First-principles data

the gas-phase ion-pair formation e⁻ + Ir(MeCp)(chd) → Ir(chd)⁺ + MeCp⁻ + e⁻, chd: 1,3-cyclohexadiene by B2GP-PLYP-D3(BJ)//ωB97X-D3(BJ) (remark: not checked against measurements) -> thermodynamic threshold (T = 0 K) 10.04 eV
4H-SiC, C-P pair (C_i–P_Si), 4H polytype, charge 0, spin 1/2, on the hexagonal site of Si, about Cs symmetry, nucleus: C with 4 Si at 1.85 to 1.89 Å, 3.76 Å from the atom with the most spin, mean of 2 alike by DD-PBE0 on HSE06 geometries -> isotropic HFCC for ¹³C 22.5 MHz, ¹³C anisotropic hyperfine parameter b (A∥ = a + 2b) 2.22 MHz, net spin within the atom's Voronoi cell 0.023 electrons
α-cristobalite SiO2(101) with 4.9 F per nm², band of the Si-F stretch of F bonded to Si (mixed with the motion of the slab's own bonds; 8 modes per cell), 1.6 nm² cell by r2SCAN+rVV10 (remark: such values missed their lab check in r2SCAN+rVV10) -> harmonic freq. (intensity-weighted avg.) 978 cm⁻¹
SiH2OH* → SiH2* + OH* on Mo(111) by harmonic transition-state theory on r2SCAN+rVV10//rev-vdW-DF2 (remark: the same calculation in rev-vdW-DF2 missed its lab check on barriers) -> lg(k_fwd/s⁻¹) at 200 °C 6.6, lg(k_fwd/s⁻¹) at 300 °C 7.9, lg(k_fwd/s⁻¹) at 400 °C 8.7, lg(k_rev/s⁻¹) at 300 °C, site-normalised, unit coverages 6.0
non-crystalline In–Ga–Zn oxide with [In]:[Ga]:[Zn] = 1:4:1, H atom (neighbours Zn at 1.67 Å (which has 3 O), Zn at 2.05 Å (4 O), In at 2.15 Å (5 O); nearest O at 2.60 and 2.61 Å) at an O vacancy holding one H (charge 0; as H on metal; the missing O was bonded to 1 In, 1 Ga and 2 Zn; nearest metals Zn at 1.7 Å, Zn at 1.9 Å, Ga at 2.2 Å, In at 2.4 Å and Ga at 3.5 Å) by r2SCAN meta-GGA (remark: not checked against measurements; a learned potential made the glass; this form is never the stable one in HSE06) -> ¹H isotropic hyperfine parameter a 3.2 MHz, principal ¹H hyperfine coupling constant of least magnitude 2.0 MHz, ¹H HFCC (intermediate-magnitude principal component) 2.5 MHz, ¹H hyperfine coupling tensor principal component (largest in magnitude) 5.0 MHz
a-HfO2 with an OH site density of 6.7 sites/nm², reaction C6H11O* + H2 → C6H12O + H* at a full inhibitor layer of 3-hexyne (bound by hexyne + H* → C6H11*; 2.5 per nm²), 1.19 nm² cell by optB88-vdW//r2SCAN+rVV10 (remark: r2SCAN+rVV10 missed its lab check on layers' densities and losses; a lower path may exist; one patch of a glass that a learned potential made; the reference surface relaxed to a lower form) -> transition-state energy relative to the separated reactants 1.48 eV
scission of chemisorbed Nb(CO) into adsorbed Nb and adsorbed CO on Si-terminated NbSi2(10-12) by rev-vdW-DF2 (remark: this method missed its lab check; the surface itself rearranges) -> Ea from the adsorbed reactant 0.82 eV
In-Zn-O in the amorphous phase (In:Zn at. ratio 1:5), O atom (bonded to 2 In and 2 Zn; 2.83 Å from the defect) at interstitial H (charge +1; as a hydroxyl; nearest metals Zn at 2.4 Å, Zn at 2.5 Å, Zn at 2.6 Å, Zn at 2.6 Å and Zn at 2.7 Å) by r2SCAN meta-GGA (remark: not checked against measurements; a learned potential made the glass; includes a lasting rearrangement of the glass; without the cell's charged background, about 0.2 eV higher per unit of positive charge; with the core hole its sign may differ) -> initial-state O 1s core-level binding energy shift relative to the O average in the defect-free film -0.01 eV, initial-state oxygen 1s core-electron binding energy minus that of the same atom without the defect 0.09 eV
In–N oxidation by Br2(aq) in InN modeled as the In(OH)2(H2O)-NH2 cluster, 3 further explicit waters, etchant at 1 mol/L, multistep oxidation by PBE0-D3(BJ)/SMD//B3LYP-D4 (remark: this method missed its lab check; no saddle was found, so a constrained structure stands in for it; in ωB97M-V/SMD it lies below a neighboring minimum, so is no barrier from that side; includes the metal's uptake of water; the metal may hold too few waters) -> ΔG‡ of TS2 (Br–Br scission, 25 °C) measured from the separated reactants 12.9 kJ/mol
the aqueous cleavage of the Si-Si bond of Si(AsH2)(SiH3)(OH)-SiH3 (a cluster model of silicon with arsenic) by OH⁻, 3 further explicit waters, etchant at 1 mol/L, associative path by LC-ωPBE-D3(BJ)/SMD//B3LYP-D4 (remark: this method missed its lab check) -> free energy of the pre-reaction complex with respect to the isolated reactants at 25 °C -10.7 kJ/mol, Gibbs free energy change at 25 °C from the separated reactants to transition state 1 (Si-O bond-forming step) 48.9 kJ/mol, Gibbs free energy at 25 °C of adduct intermediate Int1 referenced to the infinitely separated reactants 10.8 kJ/mol, ΔG‡ of TS2 (Si–Si scission, 25 °C) measured from the separated reactants 43.9 kJ/mol, ΔG of the second intermediate vs. separated reactants (bond broken, new group bound to the center, 25 °C) 19.4 kJ/mol, ΔG‡ for H transfer via TS3 measured from the separated reactants at 25 °C 15.8 kJ/mol
TiO2:Zr (rutile, 1 Zr_Ti in 8 f.u.), (001) film at +2% biaxial strain, space group C2, the ideal rutile cell's axes a ≤ b by r2SCAN+rVV10 (remark: not checked against measurements; functionals disagree on how polar it is; the cell is polar, so this may be a frozen ferroelectric's response; undoped rutile TiO2 comes out much too soft; includes local shifts around the defects) -> polarization P from ionic displacements and formal charges 5.0 μC/cm2
gaseous MoOF4⁻, doublet, anion of: tetrafluorooxomolybdenum by ωB97X-D3(BJ) -> zero-point vibrational energy 0.317 eV, lowest harmonic wavenumber ν̃_min 71 cm⁻¹, largest harmonic wavenumber 1092 cm⁻¹
InGaZnO4 with an amorphous structure, O atom (bonded to 2 In and 1 Ga at 1.87 to 2.24 Å), defect-free, quenched sample 3 by r2SCAN meta-GGA (remark: such values missed their lab check; a learned potential made the glass) -> ¹⁷O C_Q 5.88 MHz, ηQ 0.33
SiO2 on diamond(111), mean line of the regular O atoms inside the amorphous SiO2 in a stack by PBEsol ΔSCF on HSE06 geometries (remark: one small model of the interface) -> core-level O 1s binding energy (from the valence band maximum of diamond, calibrated to one measured line) 532.80 eV
amorphous Si3N4 surface with 4.3 NH2 nm⁻² and 4.3 NH nm⁻², reaction [C2H3O2]* + HfCp2Cl2 → Cl* + [C2H3O2]Hf(C5H5)2Cl (HfCp2Cl2 = dichlorobis(cyclopentadienyl)hafnium) at a full inhibitor layer of acetic acid (bound by AcOH + NH2* → C2H3O2* + NH3; 4.3 per nm²), 1.16 nm² cell, gas at 10 Pa by transition-state theory on r2SCAN+rVV10 (remark: not checked against measurements; from a constrained structure, not a true saddle; its edge-sharing tetrahedra may be unusually reactive; one patch of a glass that a learned potential made; the slab has a lower form; with estimated vibrations) -> log₁₀ of the net reaction rate per surface site (s⁻¹) at 150 °C, side reactions ignored -22.3, log₁₀ of the net reaction rate per surface site (s⁻¹) at 250 °C, side reactions ignored -18.5, log₁₀ of the net reaction rate per surface site (s⁻¹) at 350 °C, side reactions ignored -15.9
rhombohedral perovskite LaAlO3, N substituting for O (NO), in its lowest form at each charge by r2SCAN meta-GGA (remark: rough, as the host's stress is far from linear; not checked against measurements) -> pressure derivative of the (0/-1) level position above the valence-band maximum 3 meV/GPa, pressure coefficient of EC − ε(0/-1) -9 meV/GPa
C2H2 adsorbed on Ru(0001) with an O precoverage of 3.9 nm⁻², 1.02 nm² cell by rev-vdW-DF2 (remark: this method missed its lab check on clean surfaces) -> chemisorption or physisorption energy (negative if bound) -2.70 eV, change in adsorbate binding energy from the clean surface (positive = weakened, negative = strengthened) 0.52 eV
pyridine adsorbed on bare CoSi2(111), ending in a Si-Co-Si trilayer, coverage 0.91 per nm², intact by vdW-DF2 -> shortest bond from adsorbate N to surface Si 2.01 Å
wz-ZnO:Li,Sc with 25% Li and 25% Sc as percentages of all cation sites, stress-free, one quasi-random Zn24Li12Sc12O48 cell by DFT-LDA (remark: not checked against measurements) -> static dielectric constant perpendicular to c at fixed strain 9.13, εzz (static, z ∥ c) at constant strain 16.34
bare (0001) surface of α-Al2O3, etch step Br2(g) → Br (on 1 Al) + Br (on 1 O) (Br2 breaking its Br-Br bond), 1.37 nm² cell by transition-state theory on RPBE//r2SCAN+rVV10 (remark: not checked against measurements) -> log10 of the rate of passage through the TS in s⁻¹ per free site from the gas-phase reactant at 1 Torr and 600 °C -0.3, log10(k/s⁻¹) for barrier crossing from the adsorbed state at 25 °C 1.9, log10(k/s⁻¹) for barrier crossing from the adsorbed state at 250 °C 6.4, log10(k/s⁻¹) for barrier crossing from the adsorbed state at 600 °C 8.8
heterobilayer of InSe stacked on polar α-In2Se3, 1×1 on 1×1 cells, the polar layer strained to fit, as the polar layer's dipole switches from away from InSe to toward it by rev-vdW-DF2 with spin-orbit coupling (remark: not checked against measurements) -> Δ[⟨φ⟩(InSe atoms) − ⟨φ⟩(polar-layer atoms)] 1.022 V
wurtzite-structure ZnO with 33.3% of its cation sites occupied by Be, stress-free, one quasi-random Zn32Be16O48 cell by r2SCAN+rVV10 -> mean Bader charge on Zn atoms 1.29 e, mean Bader charge on Be atoms 1.76 e, mean Bader charge on O atoms -1.45 e
amorphous Ga-Zn oxide (Ga:Zn = 5:1), Ga atom (bonded to 4 O; 3.53 Å from the defect) at interstitial H (charge +1; as a hydroxyl; nearest metals Ga at 2.4 Å, Zn at 2.4 Å, Ga at 2.6 Å, Ga at 3.1 Å and Ga at 3.2 Å) by LAK on r2SCAN geometries (remark: such values missed their lab check; a learned potential made the glass) -> NQCC C_Q for Ga-71 16.2 MHz
ZrO2 on Al2O3 (both amorphous), O atom (bonded to 3 Zr at 2.08 to 2.25 Å; 5.2 Å from the defect's centre; 4.4 Å into the amorphous ZrO2 from the interface) at an O vacancy (charge +2; 1.7 Å into the amorphous ZrO2 from the interface) in a stack by PBEsol ΔSCF on HSE06 geometries (remark: atoms' shifts narrowly missed their lab check; one small model of the interface; includes a wider rearrangement of the stack) -> O 1s chemical shift from the average binding energy in the bulk-like region of the amorphous ZrO2 in the absence of the defect 0.44 eV, initial-state component of the O 1s binding-energy shift, referenced to the average peak position inside the pristine a-ZrO2 0.51 eV, final-state relaxation component of the oxygen 1s photoemission shift from the average line inside the amorphous ZrO2 before the defect is introduced -0.07 eV
gas-phase reaction TiCpH3 → TiCpH2 + H by PBE0-D3(BJ) -> reactant Ti-H distance to the leaving group 1.711 Å, total Wiberg-Mayer bond order to the leaving ligand 0.83, relaxed force constant of the bond that breaks 163 N/m, Bader charge of the leaving ligand in the reactant -0.49 e, non-ZPE-corrected dissociation energy to fragments in their unrelaxed geometries 252 kJ/mol
non-crystalline In–Ga–Zn oxide with [In]:[Ga]:[Zn] = 3:1:2, O atom (bonded to 2 In, 1 Ga and 1 Zn at 1.81 to 2.32 Å), defect-free, quenched sample 7 by r2SCAN with semicore states (remark: such values missed their lab check; a learned potential made the glass) -> ¹⁷O C_Q -3.38 MHz
tetragonal P42/nmc ZrO2 with Lu and Ta substituting 6.25% and 6.25% of the cations, respectively, stress-free, one quasi-random Zr28Lu2Ta2O64 cell by r2SCAN+rVV10 (remark: this method missed its lab check) -> energy difference from the polar Pca2_1 phase, E − E(Pca2_1) 24.0 meV per formula unit
free-standing Hf0.5Zr0.5O2 slab (parent phase: tetragonal P42/nmc, orientation: (001), cation layers: 2), indexed on a 3.6 × 3.6 × 5.2 Å cell, Hf and Zr in alternate planes, with 2 H2O taken up on each face per 26 Å² cell by LDA on r2SCAN+rVV10 geometries (remark: not checked against measurements) -> parent bulk phase energy with the monoclinic (P21/c) bulk set to zero 84.5 meV per cation
Ni at the Σ5 (210)[001] symmetric tilt grain boundary in fcc Rh, substituting for Rh, 1.24 solute atoms per nm² by r2SCAN meta-GGA -> minimum Ni-Rh distance 2.33 Å, q_Bader(Ni solute) 0.21 e, expansion normal to the boundary relative to the clean boundary -0.04 Å
layered hexagonal (held flat) Al0.67Sc0.33N with B on 16.7% of the cation sites, clamped to the wurtzite phase's (0001) plane at -3% biaxial strain, one quasi-random Al24Sc16B8N48 cell by r2SCAN+rVV10 (remark: not checked against measurements) -> relative energy with respect to the wurtzite film 253.4 meV per formula unit
anatase TiO2 (I41/amd), Al on Ti's site next to a vacancy of O, charge +2, spin 1/2, about C1 symmetry, nucleus: Ti with 6 O at 1.82 to 2.11 Å, 2.11 Å from the atom with the most spin by HSE06 hybrid DFT (remark: the defect's images may have set the spin's place) -> ⁴⁷Ti isotropic hyperfine coupling constant 2.74 MHz, axial component of the ⁴⁷Ti hyperfine tensor, (A∥ − a_iso)/2 -0.17 MHz, CQ(⁴⁷Ti) 20.0 MHz, quadrupolar asymmetry parameter ηQ 0.44, net spin within the atom's Voronoi cell -0.020 electrons, l = 0 projected spin population in the atom's PAW sphere -0.001 electrons
polar orthorhombic (Pca21) ZrO2 with Ce on 12.5% of the cation sites, (001) film at 0% biaxial strain, one quasi-random Zr28Ce4O64 cell, single domain, axis 1 the long one and 3 along the polarization as counted from fluorite by r2SCAN meta-GGA (remark: not checked against measurements) -> clamped-film piezoelectric coefficient d33,f along the film normal -4.27 pm/V